Calculated properties

Compound	Symmetry	System	Method	off-diagonal share of the lattice thermal conductivity at room temperature in an MLIP-based BTE calculation [%]	Fraction of the scattering of heat-carrying phonons arising from four-phonon (4ph) processes at room temperature in a Boltzmann transport calculation with a machine learning interatomic potential (MLIP) [%]	MFP below which phonons contribute 50% of κ_lat at room temperature (ML potential, BTE) [nm]	Lattice contribution to the a-axis thermal conductivity at room temperature (MLFF + BTE) [W m⁻¹ K⁻¹]	Lattice thermal conductivity along the b axis at room temperature from the Boltzmann transport equation with a machine-learning potential [W m⁻¹ K⁻¹]	κL along c at room temperature (MLIP-BTE) [W m⁻¹ K⁻¹]	expt.
Be2SiS4	I-42m, No. 121	temperature: 300	Boltzmann equation in PET-MAD, on a structure that the potential relaxed and DFT didn't	0.39	4.1	120.4	32.27	32.27	47.53	-
LiYSn	F-43m	temperature: 300	Boltzmann equation in PET-MAD, on a structure that the potential relaxed and DFT didn't	0.00	26.0	551.7	14.60	14.60	14.60	-
Ba2LuSbO6	Fm-3m	temperature: 300	Boltzmann equation in PET-MAD, on a structure that the potential relaxed and DFT didn't	5.47	19.8	11.4	5.76	5.76	5.76	-
PdCuSe2Cl	Pnma, No. 62	temperature: 300	Boltzmann equation in PET-MAD, on a structure that the potential relaxed and DFT didn't	4.43	9.1	49.5	4.71	2.24	4.55	-
IrCoTiHfSb2	R3m, No. 160	temperature: 300	Boltzmann equation in PET-MAD, on a structure that the potential relaxed and DFT didn't	1.12	3.4	52.5	9.70	9.70	5.79	-
Al2La2SrO7	I4/mmm, No. 139	temperature: 300, grain: 20	Boltzmann equation in PET-MAD, on a structure that the potential relaxed and DFT didn't	7.03	5.0	18.5	10.04	10.04	6.94	-
AlCaLiSb2	P3m1, No. 156	temperature: 300, grain: 50	Boltzmann equation in PET-MAD, on a structure that the potential relaxed and DFT didn't	0.83	8.1	42.6	6.34	6.34	4.27	-
In2CuAsTe2	I-4m2, No. 119	temperature: 300	Boltzmann equation in PET-MAD, on a structure that the potential relaxed and DFT didn't	0.69	18.1	149.5	9.75	9.75	7.81	-
Ga2ZnGeN4	Pmn2_1, No. 31	temperature: 300, grain: 20	Boltzmann equation in PET-MAD, on a structure that the potential relaxed and DFT didn't	0.24	3.5	515.1	88.84	93.18	94.85	-
ordered In0.5Al0.5Sb	P3m1, No. 156	temperature: 300	Boltzmann equation in PET-MAD, on a structure that the potential relaxed and DFT didn't	0.97	16.4	144.2	15.75	15.75	8.73	-
Mg2BN2Cl	R-3m, No. 166	temperature: 300	Boltzmann equation in PET-MAD, on a structure that the potential relaxed and DFT didn't	2.08	20.1	11.6	12.73	12.73	7.17	-
TiO2	I4_1/amd, No. 141	temperature: 300	Boltzmann equation in PET-MAD, on a structure that the potential relaxed and DFT didn't	8.26	14.7	9.5	10.46	10.46	5.86	TiO2 (tetragonal): thermal conductivity = 8.4 W/(m K) (single crystal, in the basal plane, 298 K), thermal conductivity = 13 W/(m K) (single crystal, along c, 298 K)